{"formula": "Ca₃InNSb₂", "sg": "Immm, No. 71", "case": "Ge_Sb, site fraction 1/10", "xc": "MACE-MPA-0 (machine-learned potential)", "substitution energy E_sub [eV]": 1.30}